Q: What does r2SCAN give for Au5Ag2Zn5 (No. 12)?
A: The mean density of states in a window of roughly ±0.4 eV centred on EF is 0.275 states/eV per atom.

Task: estimate the PBEsol result for Pu4O4ICl3 (No. 107).
Answer: mass per unit volume 8.928 g cm⁻³, mean NN distance 2.551 Å, cell parameter a 5.467 Å, length of lattice vector c 15.85 Å, average nearest-neighbor distance around Cl (CN = 18) 3.538 Å and average nearest-neighbor distance around I (CN = 18) 3.638 Å

Task: estimate the HISS result for the (100) surface of KAgF3 (Pnma) (9.2 Å film).
Answer: vacuum work function 6.8 eV

Q: What does evGW@r2SCAN give for Ti2N2S (No. 36)?
A: The calculated band gap is 3.2 eV.

Task: estimate the BLYP result for TaRuCoZn (110) (No. 216) (16.9 Å film).
Answer: vacuum work function 4.0 eV

Task: estimate the r2SCAN+SOC result for Hf2PdH2 (101) (No. 139) (9.2 Å film).
Answer: vacuum work function 3.7 eV

Q: What does LAK give for As_P^0 (next to 4 B) in AlB2P2As (No. 4) (48-atom cell, from the pure elements) (remark: doubtful: it includes the strain energy of another functional's geometry)?
A: The formation energy E_f is 0.5 eV.

Task: estimate the r2SCAN+D3(BJ) result for an atomically thin sheet of ZrSnTe4 (No. 36) (2 layers).
Answer: hole effective mass (harmonic mean over directions) 0.422 m₀

Task: estimate the PBEsol result for V8Mo (100) (No. 139) (13.4 Å film).
Answer: surface energy σ 2.8 J m⁻²

Q: What does PBEsol give for FeCoPt6 (No. 225)?
A: The formation energy per atom is -0.1 eV per atom.

Q: What does LDA give for a neutral Cd-on-Te antisite (next to 3 Cd and 3 Pb) in Pb2CdSnTe4 (R3m) (32-atom cell, from the pure elements) (remark: doubtful: it includes the strain energy of another functional's geometry)?
A: The formation energy E_f is 1.8 eV.

Q: What does MACE-MPA-0 (machine-learned potential) give for a neutral As vacancy in CsAsH (C2/m) (54-atom cell, from the pure elements) (remark: doubtful: it relaxed to a cell whose proportions differ from the given one's by over 8%)?
A: The formation energy E_f is 1.2 eV.

Q: What does HSE06+D3(BJ) give for P_S in In3Se2S (No. 12) (1 in 6)?
A: The calculated energy separation between the highest filled and lowest empty states is 0.000 eV.

Task: estimate the HSE06 result for Ga_Al (site 3 of 6) in Al4As3Sb (No. 8) (1 in 24) (remark: doubtful: it includes the strain energy of another functional's geometry).
Answer: substitution energy E_sub 0.4 eV

Task: estimate the PBEsol result for Al2VO5 (No. 63).
Answer: longitudinal wave velocity of the polycrystalline aggregate 9.203 km/s, vt (polycrystal) 5.038 km/s and Debye temperature ΘD from the average sound velocity 777.3 K

Q: What does MACE-MPA-0 (machine-learned potential) give for Pb substituting for Sn in Si4Ge3Sn (C2) (1 in 6)?
A: The substitution energy E_sub is 0.7 eV.

Task: estimate the PBEsol result for Ba2Sr2SO3 (No. 139).
Answer: average volume per atom 22 Å3/atom

Task: estimate the PBEsol result for BaNiSi (No. 64).
Answer: formation energy per atom -0.5 eV per atom

Task: estimate the LDA result for Y_Sc^0 in YSc2GaN (No. 123) (30-atom cell, from the pure elements) (remark: doubtful: it includes the strain energy of another functional's geometry).
Answer: formation energy E_f 0.2 eV

Q: What does PBEsol give for Cd substituting for Cu in Ti2CoCu (Fm-3m) (1 in 8)?
A: The substitution energy E_sub is 1.1 eV.

Q: What does r2SCAN-L give for CoNiInSb (P21)?
A: The mean density of states in a window of roughly ±0.2 eV centred on EF is 0.591 states/eV per atom.

Task: estimate the MS-B86bl result for HfTiMoCo (110) (No. 216) (8.8 Å film) (remark: doubtful: it includes the strain energy of another functional's geometry).
Answer: surface energy σ 2.4 J m⁻²

Q: What does r2SCAN+rVV10 give for In_Sn (site 1 of 4) in Sn2SSe3 (No. 156) (1 in 12)?
A: The calculated energy separation between the highest filled and lowest empty states is 0.000 eV.

Task: estimate the PBEsol result for Co_Pt in Ti3Pt (No. 223) (1 in 8).
Answer: substitution energy E_sub 2.1 eV